Computed values

We ran DFT (r2SCAN) on Sr₂RhGa₃ (space group P6₃/mmc, no. 194) and found that its bulk modulus B0 is 58 GPa.
When BiICl₂ (space group C2/m, no. 12) is calculated with r2SCAN+rVV10, the average electron effective mass is 0.74 m_e.